Calculated properties

Calculations on CsCl-type MgPd (under biaxial strain of +2% in the (001) plane) with DFT (LDA) yield a D(E) averaged from about 0.2 eV below to about 0.2 eV above E_F of 0.330 states/eV per atom.

With PET-OMAD-S (machine-learned potential), we obtain for the Ag-Pt compound AgPt (space group P4/mmm) a bulk modulus B_0 of 181 GPa.

Calculations on O3-LCO ((0001) in-plane biaxial strain of +1.5%, no out-of-plane cell relaxation) with DFT-PBEsol yield a calculated direct band gap of 0.975 eV.

Calculations on Al2PN (space group R3m) with DFT-PBEsol (remark: doubtful) yield a c-axis coefficient of thermal expansion (CTE) at 300 K of 1.918 ppm/°C.